Task: estimate the harmonic transition-state theory on RPBE//rev-vdW-DF2 result for the reaction MoO2(acac)2* + H* → MoO2(acac)* + Hacac* on Mo(110) (Hacac: acetylacetone (enol), acac: acetylacetonate) (remark: the saddle is only one stage's, and another may be higher; DFT didn't follow the whole path).
Answer: log10 of the site-normalized forward rate constant in s⁻¹ at unit coverages, 200 °C -7.6, log10 of the site-normalized forward rate constant in s⁻¹ at unit coverages, 300 °C -4.0, log10 of the site-normalized forward rate constant in s⁻¹ at unit coverages, 400 °C -1.4 and log10 of the backward rate constant in site⁻¹ s⁻¹ at 300 °C and unit coverages 5.2

Task: estimate the harmonic transition-state theory on RPBE//rev-vdW-DF2 result for the loss of one H atom from adsorbed CCHCHCHC to the Ru(0001) surface, leaving CCHCCHC* and H*.
Answer: log10(kf/s⁻¹) at 200 °C 1.3, log10(kf/s⁻¹) at 300 °C 3.4, log10(kf/s⁻¹) at 400 °C 4.9 and log10 of the backward rate constant in site⁻¹ s⁻¹ at 300 °C and unit coverages 8.0

Q: What does harmonic transition-state theory on rev-vdW-DF2 give for RhCl* → Rh* + Cl* on Rh(111) (remark: this method missed its lab check on barriers)?
A: The log10(kf/s⁻¹) at 200 °C is 10.1, the log10(kf/s⁻¹) at 300 °C is 10.5, the log10(kf/s⁻¹) at 400 °C is 10.8 and the log10 of the backward rate constant in site⁻¹ s⁻¹ at 300 °C and unit coverages is 10.6.

Q: What does harmonic transition-state theory on RPBE//rev-vdW-DF2 give for the loss of one H atom from adsorbed CH2CHC to the Ir(211) surface, leaving CH2CC* and H*?
A: The log10(kf/s⁻¹) at 200 °C is 9.7, the log10(kf/s⁻¹) at 300 °C is 10.3, the log10(kf/s⁻¹) at 400 °C is 10.7 and the log10 of the backward rate constant in site⁻¹ s⁻¹ at 300 °C and unit coverages is 5.9.

Task: estimate the harmonic transition-state theory on rev-vdW-DF2 result for the splitting of surface-bound TiBr4 into surface-bound TiBr3 and one bromine adatom on the silicon/titanium-terminated (131) face of C54 TiSi2 (a-axis shortest, c-axis longest) (remark: this method missed its lab check on barriers; it probably has a faster way to split).
Answer: log10(kf/s⁻¹) at 200 °C 9.7, log10(kf/s⁻¹) at 300 °C 10.2, log10(kf/s⁻¹) at 400 °C 10.6, log10 of the backward rate constant in site⁻¹ s⁻¹ at 300 °C and unit coverages 2.3 and log10 of the reactive sticking coefficient at 300 °C 0.0

Task: estimate the harmonic transition-state theory on r2SCAN+rVV10//rev-vdW-DF2 result for the elementary step *SiHCl3 → *SiHCl2 + *Cl on tetragonal-phase MoSi2(110) with mixed Mo/Si termination (remark: the same calculation in rev-vdW-DF2 missed its lab check on barriers).
Answer: log10(kf/s⁻¹) at 200 °C 10.5, log10(kf/s⁻¹) at 300 °C 10.9, log10(kf/s⁻¹) at 400 °C 11.2, log10 of the backward rate constant in site⁻¹ s⁻¹ at 300 °C and unit coverages 9.9 and log10 of the reactive sticking coefficient at 300 °C 0.0